At the GGA-PBE level, TaSi₃C₄ (space group P3m1) (+1.6% uniaxial deformation along [0001], cell otherwise fixed) shows a mean density of states in a window of roughly ±0.2 eV centred on E_F of 0.367 states/eV per atom.

At the AM05 level, L12 AuAg3 (space group Pm-3m) (remark: doubtful) shows a mean density of states in a window of roughly ±0.2 eV centred on E_F of 0.261 states/eV per atom.

According to GGA-PBE, TiSi₂ (space group Fm3̄m) has a mean density of states in a window of roughly ±0.2 eV centred on E_F of 1.055 states/eV per atom, an average Fermi velocity of 3.639 10⁵ m/s, a spin polarization near the Fermi level of 19.50 % and a max. atomic spin moment m_s of 0.265 Bohr magnetons.

At the AM05 level, Cu₄Ni (space group R3̄m) (+2.4% uniaxial deformation along [0001], cell otherwise fixed) shows a mean density of states in a window of roughly ±0.2 eV centred on E_F of 0.477 states/eV per atom.